First-principles data

## Rb$_{2}$KInCl$_{4}$ [P2/m, #10]
r2SCAN+rVV10 results
energy separation between the two highest valence bands: 1.86 eV

## Mn4CuZnN2 [Amm2]
r2SCAN results
fractional change in magnetic moment per fractional change in volume: 0.78
bulk modulus: 112 GPa